Simulation summary

Compound	Space group	Theory	Remark	Alloy formation enthalpy from the Pmmm parent compounds Cs<sub>4</sub>H<sub>3</sub>Br and Cs<sub>4</sub>F<sub>3</sub>Br [meV per atom]
Cs4H2FBr	Pmmm	HSE	doubtful: the cell and its end members may not have kept one structure	-8.716